## triclinic In₄Al₃P₂As₅ (P1), neutral antisite phosphorus on the arsenic sublattice (PAs) (site 4 of 5), 28-atom cell
HSE results
theoretical widest gap in the density of states around EF: 1.531 eV
theoretical highest occupied to lowest unoccupied eigenvalue gap: 1.531 eV

## tetragonal NbVFe₂ (P4/mmm)
OFR2 results
average DOS within approximately ±0.2 eV of the Fermi level: 0.741 states/eV per atom
average vF: 3.423 10⁵ m/s
DOS spin polarization near EF: -25.06 %
max. atomic spin moment ms: 0.445 Bohr magnetons

## tetragonal Hf₂PdCu₂ (P4/mbm), silver-on-palladium substitution (AgPd), 1 in 6
optB86b-vdW results
remark: doubtful: it includes the strain energy of another functional's geometry
substitutional energy: 1.04 eV

## hexagonal BaNi₃Ge₂ (P6₃/mmc), neutral nickel-site vacancy (VNi) (12-fold site), 36-atom cell
HSE results
average DOS within approximately ±0.4 eV of the Fermi level: 0.424 states/eV per atom